First-principles data

With r2SCAN+rVV10, we obtain for CaMnN$_2$ [R$\bar{3}$m] a formation energy of -0.9 eV per atom.
Calculations on K2Ti3F11 [Pmm2] with r2SCAN+U yield a formation energy of -3.5 eV per atom.
Calculations on Ba$_2$Mg$_2$Ti$_3$O$_{10}$ [P4/mmm] with DFT (PBE) yield a formation energy of -2.9 eV per atom.
With DFT (PBE), we obtain for ZrAs [Cmcm] a formation energy of -0.9 eV per atom.
With DFT (r2SCAN), we obtain for NaLaZn$_2$Ge$_2$ [P$\bar{3}$m1] a formation energy of -0.5 eV per atom.
With r2SCAN+rVV10, we obtain for Tl$_2$Cu$_2$HfTe$_4$ [P4$_2$/mcm] a formation energy of -0.5 eV per atom.
Calculations on PtBi$_2$I [Pmma] with DFT (r2SCAN) yield a formation energy of -0.1 eV per atom.
With DFT (PBE), we obtain for Pr3InO [Pm-3m] a formation energy of -1.4 eV per atom.